{"formula": "SrMn3(BO3)4", "sg": "C2", "xc": "r2SCAN+U shifted to the HSE06 gap", "α at 589 nm (direct transitions only) [per μm]": 15}
{"formula": "Mg2TiIr5B2", "sg": "P4/mbm", "xc": "r2SCAN + spin-orbit coupling", "remark": "The undoped crystal's own electrons and holes change the coefficient by 10 μV/K or more up to 10²¹ per cm³ at 300 K, up to 10²¹ at 600 K and up to 10²¹ at 900 K, and the second set's often at heavier doping and lower temperature too. Those values hang on the overlap, and on giving electrons and holes the same relaxation time. r2SCAN can close a real gap", "Seebeck coefficient S of the undoped material at room temperature [μV K⁻¹]": 7}
{"formula": "Cu2HgSiTe3S", "sg": "Cm", "xc": "r2SCAN+rVV10", "rms displacement u_rms of S along [100] at T = 298 K [Å]": 0.103, "root-mean-square displacement of sulfur atoms along b at 298 K [Å]": 0.108, "S c-axis RMS displacement at 298 K [Å]": 0.096}
{"formula": "LaYAu2", "sg": "P4/mmm", "xc": "r2SCAN", "electric field gradient V_zz at Au [×10²¹ V/m²]": 13.3, "EFG asymmetry parameter η at the Au site": 0.96, "Au quadrupolar coupling constant C_Q (absolute value) [MHz]": 175, "highest ν_NQR(Au) [MHz]": 100}
{"formula": "W2RhPt2", "sg": "C2/m", "xc": "r2SCAN", "EFG asymmetry parameter η at the W site": 0.32, "electric field gradient V_zz at Pt [×10²¹ V/m²]": 4.96, "EFG asymmetry parameter η at the Pt site": 0.40}
{"formula": "TiTaPt2", "sg": "P4/mmm", "xc": "r2SCAN", "Ta quadrupolar coupling constant C_Q (absolute value) [MHz]": 384, "highest ν_NQR(Ta) [MHz]": 82.4, "electric field gradient V_zz at Pt [×10²¹ V/m²]": -13.8, "EFG asymmetry parameter η at the Pt site": 0.00}
{"formula": "Fe2CoNi3", "sg": "Cmmm", "xc": "r2SCAN + spin-orbit coupling", "orbital magnetic moment of iron with spins along the a axis [μ_B]": 0.053, "orbital magnetic moment of iron with spins along the b axis [μ_B]": 0.052}
{"formula": "K3Ce3PuS8", "sg": "R-3m", "xc": "r2SCAN+rVV10", "average partial charge on potassium by Bader partitioning [e]": 0.82, "average partial charge on cerium by Bader partitioning [e]": 1.93, "average partial charge on plutonium by Bader partitioning [e]": 1.89, "average partial charge on sulfur by Bader partitioning [e]": -1.27}
{"formula": "Ge0.938Pd0.062S", "sg": "Pnma", "case": "statistically disordered mixed crystal", "xc": "HSE06", "remark": "The cell didn't keep the structure that is given, since its layers have bonded to each other (one Pd-S contact between them has closed from 3.23 to 2.46 Å), so its values are those of a distorted form", "computed band-gap energy [eV]": 1.02}
{"formula": "AuSiF6", "sg": "P-1", "case": "T/K = 300", "xc": "r2SCAN+rVV10", "κ_L along a [W/(m·K)]": 4.7, "lattice thermal conductivity along the b axis [W/(m·K)]": 3.0, "lattice part of the thermal conductivity along c [W/(m·K)]": 4.4}
{"formula": "V6SiC4", "sg": "Cmcm", "xc": "r2SCAN", "lowest bare plasma energy over all polarisations [eV]": 2.18, "lowest plasmon energy [eV]": 23.35, "spectral width of the hyperbolic regime [eV]": 0.00}
{"formula": "Fe5Co2", "sg": "P-1", "xc": "r2SCAN + spin-orbit coupling", "orbital contribution to the Co magnetic moment with spins oriented along [1 −0.17 −0.19] [μ_B]": 0.074, "orbital contribution to the Co magnetic moment with spins oriented along [1 0.56 0.65] [μ_B]": 0.074}
{"formula": "Ag5Hg4P8Cl5", "sg": "C2/m", "xc": "r2SCAN", "electric field gradient V_zz at Hg [×10²¹ V/m²]": -67.1, "EFG asymmetry parameter η at the Hg site": 0.04, "Hg quadrupolar coupling constant C_Q (absolute value) [MHz]": 628, "highest ν_NQR(Hg) [MHz]": 314}
{"formula": "monoclinic hafnium oxide", "case": "Ho_Hf, defect formation energy minimized over growth conditions", "xc": "r2SCAN with HSE06 band edges", "E_form at the VBM (q = 0) [eV]": 1.82, "E_form at the VBM (q = -1) [eV]": 2.59}
{"formula": "Co6OF11", "sg": "Cm", "xc": "r2SCAN+U shifted to the HSE06 gap", "direct absorption edge (α = 10 μm⁻¹) [eV]": 3.38}
{"formula": "CsPt(SO4)2", "sg": "P-1", "case": "at 300 K", "xc": "r2SCAN", "percent of heat-carrying phonon scattering due to four-phonon processes": 12, "wave-like tunneling share of κ_L in percent": 9}
{"formula": "PdCuAu2", "sg": "P4/mmm", "case": "197Au Mössbauer spectrum", "xc": "r2SCAN", "QS(Au) [mm/s]": 0.26, "electric field gradient V_zz at Au [×10²¹ V/m²]": 2.47, "EFG asymmetry parameter η at the Au site": 0.00}
{"formula": "WSe2 (0001) [P63/mmc]/PbSe (111) [Fm-3m] heterostructure", "xc": "r2SCAN+rVV10 with HSE06 band edges", "remark": "this method missed its lab check", "CBM of WSe2 relative to PbSe [eV]": 0.24}
{"formula": "I41md NbAs(001) on I41/a AgTcO4(001)", "xc": "r2SCAN+rVV10", "remark": "this method failed a lab check: work of separation", "work per unit area to separate the interface into two free surfaces [J/m²]": 2.00}
{"formula": "Zr2IrCu", "sg": "P21/m", "case": "193Ir Mössbauer spectrum", "xc": "r2SCAN", "QS(Ir) [mm/s]": 4.51, "electric field gradient V_zz at Ir [×10²¹ V/m²]": 28.2, "EFG asymmetry parameter η at the Ir site": 0.48}
{"formula": "Sn3GeO8", "sg": "Immm", "case": "Ge_i, defect formation energy minimized over growth conditions", "xc": "r2SCAN with HSE06 band edges", "remark": "further charges may be stable", "E_form at the VBM (q = +1) [eV]": -0.16}
{"formula": "CsTl2Bi", "sg": "Pmmn", "xc": "r2SCAN+rVV10", "density of states at the Fermi level with spin-orbit coupling [per eV per atom]": 0.07}
{"formula": "PdAu2Sn4", "sg": "C2/m", "case": "197Au Mössbauer effect", "xc": "r2SCAN", "QS(Au) [mm/s]": -1.31, "electric field gradient V_zz at Au [×10²¹ V/m²]": -11.8, "EFG asymmetry parameter η at the Au site": 0.53}
{"formula": "MoW in contact with a-SiO2", "xc": "r2SCAN", "remark": "a learned potential made the glass; the effective work function missed its lab check", "ideal work of separation with unrelaxed surfaces [J/m²]": 1.780}